Crystal	Symmetry	Functional	Remark	Magnetic moment [μB per atom]
double perovskite Ca2CrReO6	-	r²SCAN+U	-	0.10
MgFe2Cr3O8	R-3m	r2SCAN	-	0.00
BaRhPt	P4122	PBE	-	0.00
Tl6ThI10	C2/m	r2SCAN	-	0.00
LaPtBiSb	P4/nmm	r2SCAN	-	0.00
PaMnSi2	Cmcm	r2SCAN	-	0.00
YAuS2	R-3m	r²SCAN+rVV10	-	0.00
Li3CoFe3O8	P1	r²SCAN+U	-	0.00
Co2PtS3	P-4m2	r²SCAN+rVV10	-	0.00
Ba2B5O9Cl	C2	r2SCAN	-	0.00
SbHCl2	Pnma	r²SCAN+D4	-	0.00
MoOs5Si4	P4mm	r2SCAN	-	0.00
NaAlCrF6	Pc	PBE+U	the magnetic order is undecided	0.44
TmMnGe	Pnma	r2SCAN	4f moments left out	0.00
AlB2-type tantalum diboride	-	PBE	-	0.00
C6H6NBr3	P21/m	r²SCAN+D4	-	0.00
NaB(OH)4	P212121	r²SCAN+rVV10	-	0.00
Na2SO4	I-4	PBE	-	0.00
PbThOS2	P4/nmm	r²SCAN+rVV10	-	0.00
Li3Eu3SbAs2	P-62m	PBE	-	2.33
BaPbCu2F8	I422	r2SCAN	-	0.00
Li2BaSrBi2	P-3m1	r2SCAN	-	0.00
TiSbTe2	P-3m1	r²SCAN+rVV10	-	0.00
GaIBr2	C2/m	r²SCAN+D4	-	0.00